Simulation summary

According to GGA-PBE, tetragonal HfZr3O8 (hafnium zirconium oxide) (space group I-42m) (at a pressure of 6 GPa) (remark: doubtful) has a mh* (harmonic average over directions) of 1.160 mₑ.
At the GGA-PBE level, trigonal HfTiSn2O8 (hafnium titanium tin oxide) (space group P3m1) (remark: doubtful) shows a mh* (harmonic average over directions) of 3.972 mₑ.
At the GGA-PBE level, orthorhombic Sr2ZrSnO6 (strontium zirconium tin oxide) (space group Amm2) (remark: doubtful) shows a mh* (harmonic average over directions) of 1.405 mₑ.
According to rev-vdW-DF2, monoclinic BiBr (bismuth bromide) (space group C2/m) has a mh* (harmonic average over directions) of 0.435 mₑ.
At the optB88-vdW level, tetragonal HfSnTe4 (hafnium tin telluride) (space group I-4) ((001) in-plane biaxial strain of +2.4%, no out-of-plane cell relaxation) shows a mh* (harmonic average over directions) of 0.572 mₑ.
According to GGA-PBE, HfSnS2Se2 (space group P3m1) has a mh* (harmonic average over directions) of 0.325 mₑ.
At the GGA-PBEsol level, AlInO3 (space group P63/mmc) shows a mh* (harmonic average over directions) of 1.427 mₑ.
At the LAK level, rhombohedral SrSc2TiO6 (strontium scandium titanium oxide) (space group R32) (remark: doubtful) shows a mh* (harmonic average over directions) of 1.769 mₑ.
At the r²SCAN level, In3AlP4 (space group Pm) shows a mh* (harmonic average over directions) of 0.278 mₑ.
At the GGA-PBE level, SrSc2B2O7 (space group R32) (on the lattice of BaSc2B2O7) (remark: doubtful) shows a mh* (harmonic average over directions) of 5.634 mₑ.
At the GGA-PBEsol level, orthorhombic ZrO2 (zirconium oxide) (space group Pbcn) (remark: doubtful: it relaxed to a cell whose proportions differ from the given one's by over 8%) shows a mh* (harmonic average over directions) of 1.484 mₑ.
At the LAK level, HfZrTi2O8 (space group C2/m) (+0.5% biaxial strain in the (100) plane) shows a mh* (harmonic average over directions) of 1.970 mₑ.
According to LAK, a sheet of NbOBrI (+0.75% biaxial strain in its plane) (remark: doubtful) has a mh* (harmonic average over directions) of 1.941 mₑ.
According to r²SCAN, rhombohedral BaMnO3 (barium manganese oxide) (space group R3m) (under biaxial strain of +4.5% in the (0001) plane) (remark: doubtful) has a mh* (harmonic average over directions) of 2.483 mₑ and a strain energy of 39.13 meV atom⁻¹.
At the GGA-PBEsol level, ZnTe (space group P63mc) (-0.75% uniaxial strain along [11-20]) shows a mh* (harmonic average over directions) of 0.209 mₑ, a strain energy of 0.414 meV atom⁻¹ and a σ_uniaxial (tensile > 0) of -0.514 GPa. Measurements on unstrained ZnTe (phase not stated) find a hole mass of 0.6 m_e (weighted average).
According to rVV10, orthorhombic Pb3SeO6 (space group Cmcm) (remark: doubtful) has a mh* (harmonic average over directions) of 3.140 mₑ.